| crystal | symmetry | theory | result |
|---|---|---|---|
| Ti2Te3S | Pm | r2SCAN+rVV10 | elastic stiffness constant C11 87.6 GPa; elastic stiffness constant C12 23.5 GPa; elastic stiffness constant C13 12.1 GPa; elastic stiffness constant C22 89.1 GPa; elastic stiffness constant C23 12.7 GPa; elastic stiffness constant C33 29.1 GPa |
| Ca2GdO3 | P-3m1 | r2SCAN | elastic stiffness constant C11 232 GPa; elastic stiffness constant C12 69.9 GPa; elastic stiffness constant C13 80.8 GPa; elastic stiffness constant C33 230 GPa; elastic stiffness constant C44 92.7 GPa; elastic stiffness constant C14 14.7 GPa |